Simulation summary

[ωB97M-V//ωB97X-D3(BJ)] the gas-phase dissociation guan⁻ → CH3CHNC(N(CH3)2)NCH(CH3)2⁻ + CH3, parent molecule: the neutral radical of the N,N'-diisopropyl-2-dimethylamidoguanidinato ligand (remark: not checked against measurements): dissociation energy at 0 K = 3.04 eV
[DD-PBE0 on HSE06 geometries] wurtzite GaN in P63mc, no. 186, oxygen in an interstitial position (O_i), charge -1, spin 1/2, about Cs symmetry, nucleus: Ga with 4 N at 1.94 to 2.01 Å and 1 O at 2.11 Å, 1.94 Å from the atom with the most spin, mean of 2 alike (remark: this charge is never the stable one): ⁶⁹Ga quadrupole coupling constant = -21.0 MHz, atomic spin population (Voronoi partitioning) = -0.006 electrons
[PBE0-D3(BJ)//ωB97X-D3(BJ)] the gas-phase dissociation Nb(OMe)3 → Nb(OMe)2 + OCH3 (remark: not checked against measurements): dissociation energy at 0 K = 3.76 eV
[ωB97X-D3(BJ)] gaseous BCl2(O2CH)⁺, doublet, cation of: dichloro(formato)borane: zero-point vibrational energy = 0.850 eV, smallest harmonic wavenumber = 106 cm-1, highest normal-mode frequency (harmonic) = 3125 cm-1
[hybrid DFT (HSE06)] monoclinic (P21/c) ZrO2 with Sc on 3.12% of the cation sites and Nb on 3.12% of the cation sites, stress-free, one quasi-random Zr30ScNbO64 cell (remark: not checked against measurements): average high-frequency dielectric constant ε_∞ = 4.54
[r2SCAN+rVV10] clean Ru(0001) surface, reaction Hf(OtBu)4 → C16H35HfO4* + H* (by C-H scission; Hf(OtBu)4 = tetrakis(tert-butoxo)hafnium) at a full inhibitor layer of (dimethylamino)trimethylsilane (bound by SiMe3(NMe2) → SiC5H14N* + ½ H2; 1.9 per nm²), lateral cell area: 1.57 nm² (remark: an unconfirmed saddle; the inhibitors move aside, over an unknown barrier): C–H distance between the reacting atoms in the transition state = 1.58 Å, H–Ru distance between the reacting atoms in the transition state = 1.68 Å, C–Ru distance between the reacting atoms in the transition state = 2.31 Å
[RPBE] CrB-type NbB (remark: not checked against measurements): ρλ along the a axis at constant λ = 19.2 ×10⁻¹⁶ Ω m², product of bulk resistivity and electron mean free path for current along b, with constant mean free path = 13.0 ×10⁻¹⁶ Ω m², c-axis ρ₀λ figure of merit in the constant-mean-free-path approximation = 12.6 ×10⁻¹⁶ Ω m², direction-averaged ρ₀λ product (constant mean free path approximation) = 14.4 ×10⁻¹⁶ Ω m²
[PBEsol on rescaled r2SCAN geometries (VASP)] InAs in F-43m, no. 216, C substituting for In at an intrinsic stacking fault (ISF) on (111), in the q = +1 charge state (remark: not checked against measurements; uncertain by about 0.005 eV from the potential step across the fault): dopant segregation energy at the site closest to the fault plane, taken from the side of the polar fault with the lower dopant energy, negative values meaning segregation is favored = 0.007 eV, minimum segregation energy over sites near the planar fault, for the side of the polar fault on which the defect has the lower energy, negative if bound to the fault = -0.030 eV